Calculated properties

Crystal  Symmetry  Theory  Energy of mixing from BaTiN2 and SrTiN2 in the I-42d structure [meV/atom]
BaSrTi2N4  I-4  PET-OMat-S (machine-learned potential)  13.01